DFT results

formula	symmetry	system	theory	remark	result
tantalum tungsten carbide TaWC2	C2/m	(010) surface, slab thickness = 4.7 Å	DFT (PBEsol)	-	average distance from each atom to its closest neighbor 2.123 angstrom; separation of the film's two opposite outermost atomic planes 3.210 angstrom; minimum interatomic distance 2.064 angstrom
AlBN2 (11-20) surface	P3m1	slab thickness = 8.6 Å	HSE06@PBE	-	theoretical band-gap energy 3.91 eV
intermetallic InSn2 (001) surface	P21	slab thickness = 9.0 Å	DFT (PBE)	-	vacuum work function 3.86 eV
intermetallic CuNi3 (111) surface	Pm-3m	slab thickness = 6.0 Å	DFT (PBE)	doubtful	DOS within ~0.2 eV of EF 1.290 states/eV per atom